Computed values

With r2SCAN meta-GGA, we obtain for La2Si (P-62m) a G of 20 GPa and an E-modulus of 51 GPa.

Calculations on half-Heusler YPtSb with r²SCAN+rVV10 yield a G of 54 GPa and an E-modulus of 140 GPa.

With r2SCAN meta-GGA, we obtain for InAl$_3$Te$_6$ (P3$_1$) a G of 16 GPa and an E-modulus of 40 GPa.

Calculations on KLiAu (P4/nmm) with r2SCAN meta-GGA yield a G of 7 GPa and an E-modulus of 18 GPa.

With r2SCAN meta-GGA, we obtain for Cs$_2$RbLuH$_6$ (Fm$\bar{3}$m) a G of 11 GPa and an E-modulus of 28 GPa.

Calculations on SnSbTe$_3$ (P2$_1$/m) with r²SCAN+rVV10 yield a G of 11 GPa and an E-modulus of 30 GPa.

With r²SCAN+rVV10, we obtain for LaSi2 (P6/mmm) a G of 26 GPa and an E-modulus of 70 GPa.

Calculations on Co$_2$GeSe (Pmc2$_1$) with r²SCAN+rVV10 yield a G of 64 GPa and an E-modulus of 163 GPa.

With r²SCAN+rVV10, we obtain for ZrTe$_3$ (P2$_1$/m) a G of 19 GPa and an E-modulus of 48 GPa.

With r2SCAN meta-GGA, we obtain for SrNb$_3$Br$_9$ (P$\bar{1}$) a G of 5 GPa and an E-modulus of 13 GPa.

Calculations on Rb$_9$Ca$_5$GaBr$_{10}$F$_{10}$ (I4) with r²SCAN+rVV10 yield a G of 17 GPa and an E-modulus of 43 GPa.

Calculations on Ni$_4$Ga$_3$Sb (R3) with r²SCAN+rVV10 yield a G of 35 GPa and an E-modulus of 98 GPa.

With r²SCAN+rVV10, we obtain for W$_3$SeS$_5$ (Cc) a G of 42 GPa and an E-modulus of 101 GPa.

Calculations on Hf$_2$GeSiO$_8$ (P$\bar{1}$) with r2SCAN meta-GGA yield a G of 111 GPa and an E-modulus of 290 GPa.

With r2SCAN meta-GGA, we obtain for Ta$_4$Ga$_2$C$_3$ (P6$_3$/mmc) a G of 133 GPa and an E-modulus of 332 GPa.

Calculations on Cr$_5$O$_{12}$ (R$\bar{3}$) with r²SCAN+U yield a G of 28 GPa and an E-modulus of 63 GPa.

With r2SCAN meta-GGA, we obtain for Ti$_4$N$_5$ (I4/m) a G of 167 GPa and an E-modulus of 406 GPa.

Calculations on CsHf$_4$Si$_6$Te$_2$ (Cmmm) with r²SCAN+rVV10 yield a G of 61 GPa and an E-modulus of 149 GPa.

With r2SCAN meta-GGA, we obtain for MnNi2InN (P-3m1) a G of 68 GPa and an E-modulus of 180 GPa.

Calculations on KPdVO$_4$ (C2/m) with r²SCAN+rVV10 yield a G of 15 GPa and an E-modulus of 40 GPa.

With DFT (PBEsol), we obtain for Y$_8$Ir (P$\bar{3}$m1) a G of 20 GPa and an E-modulus of 52 GPa.

Calculations on TiRu$_4$Si$_5$ (P4/mmm) with r2SCAN meta-GGA yield a G of 126 GPa and an E-modulus of 317 GPa.

With r²SCAN+rVV10, we obtain for La$_3$AlC$_3$ (Pmma) a G of 34 GPa and an E-modulus of 86 GPa.

With r2SCAN meta-GGA, we obtain for ZnAlTaO$_5$ (Cc) a G of 83 GPa and an E-modulus of 213 GPa.

Calculations on Mn$_3$Al (Fm$\bar{3}$m) with r2SCAN meta-GGA yield a G of 43 GPa and an E-modulus of 112 GPa.

Calculations on InSi$_{24}$Sb$_8$ (P$\bar{3}$m1) with r2SCAN meta-GGA yield a G of 20 GPa and an E-modulus of 48 GPa.

Calculations on Fe$_4$Ni$_5$Al$_{10}$ (R$\bar{3}$m) with r2SCAN meta-GGA yield a G of 116 GPa and an E-modulus of 270 GPa.

Calculations on YZr$_3$N$_4$ (P6$_3$/mmc) with r2SCAN meta-GGA yield a G of 159 GPa and an E-modulus of 390 GPa.

Calculations on Ba$_4$NbBi$_4$ (P4$_2$/nmc) with r²SCAN+rVV10 yield a G of 14 GPa and an E-modulus of 37 GPa.

Calculations on Zr$_3$Ti$_2$Ge$_3$ (P6$_3$/mcm) with r2SCAN meta-GGA yield a G of 86 GPa and an E-modulus of 214 GPa.

Calculations on PbGa$_3$Te$_3$I$_2$ (P3m1) with r²SCAN+rVV10 yield a G of 13 GPa and an E-modulus of 33 GPa.

Calculations on VS (P63/mmc) with r²SCAN+rVV10 yield a G of 68 GPa and an E-modulus of 167 GPa.